Formula  Space group  Case  Functional  Remark  Electron affinity [eV]  experimental value
trigonal Ga₂NAs  P3m1, trigonal  (112̄0) slab, 7.3 Å thin film  PBE  -  4.4  -
rhombohedral Ga₄PAs₃  R3m, rhombohedral  (112̄0) slab, 4.0 Å thin film  PBE  -  3.7  -
trigonal Al₂PSb  P3m1, trigonal  (112̄0) slab, 12.3 Å thin film  PBEsol  -  4.0  -
tetragonal Mg₂SnSiN₄  I4̄, tetragonal  (100) slab, 9.5 Å thin film  PBEsol  -  5.4  -
zinc-blende SnC  F-43m  (110) surface, 7.2 Å film, hydrogen-capped  HSE06@PBE  -  2.1  -
layered hexagonal AlN  P63/mmc  (0001) surface, 10.4 Å film  HSE06@PBE  -  1.8  AlN (P63mc): electron affinity = 1.9 eV
trigonal TiPBr  P3m1, trigonal  nanosheet, 1-layer-thick film  LDA  doubtful  4.4  -
trigonal Ga₂PAs  P3m1, trigonal  (112̄0) slab, 5.9 Å thin film  PBEsol  -  4.6  -
rhombohedral MgZnSe₂  R3m, rhombohedral  (112̄0) slab, 12.2 Å thin film  WC  -  3.9  -
HfTiO4  C2/m  (100) surface, 15.1 Å film  PBEsol  -  3.7  -
zinc blende cadmium(II) telluride  -  (110) slab, 11.4 Å thin film  HSE06@PBE  -  3.6  CdTe (F-43m): electron affinity = 4.28 eV (p-type)
cubic zirconium oxide sulfide  -  (001) slab, 5.7 Å thin film  HSE06@PBE  -  2.6  -
GaB2As3  Imm2  (100) surface, 5.4 Å film  r²SCAN  -  5.3  -
hafnium zirconate  -  thin film exposing the (010) face, approximately 10 Å thick, indexed in the ordered unit cell, with Se on the outermost O sites  PBEsol  -  4.6  -
1T-HfSe2  P-3m1  sheet, 1 layer  LDA  -  5.2  -
rhombohedral PbSnBr₆  R3, rhombohedral  nanosheet, 1-layer-thick film  LDA  doubtful  5.3  -
rhombohedral Y₂ScInN₄  R3̄m, rhombohedral  (112̄0) slab, 8.4 Å thin film  PBEsol  -  2.9  -
rock-salt MgS  Fm-3m  (001) surface, 7.8 Å film  PBE  -  2.8  -
orthorhombic titanium orthosilicate  Cmmm, orthorhombic  (100) slab, 12.6 Å thin film  PBE  -  6.2  -
Pb2SSe  P4/mmm  (110) surface, 9.0 Å film  LDA  -  4.0  -
1T-SnSe2  P-3m1  sheet, 5 layers  PBE+D3(BJ)  -  5.3  SnSe2 (P-3m1): electron affinity = 5.18 eV (n-type)
tetragonal zirconium(IV) oxide  -  (101) slab, 5.9 Å thin film  HSE06  -  2.4  ZrO2 (phase not stated): electron affinity = 2.07 eV
Mg2CdO3  I4/mmm  (110) surface, 4.4 Å film  PBEsol  -  3.2  -
rhombohedral PbCdTe₂  R3̄m, rhombohedral  (112̄0) slab, 4.4 Å thin film  PBEsol  -  3.9  -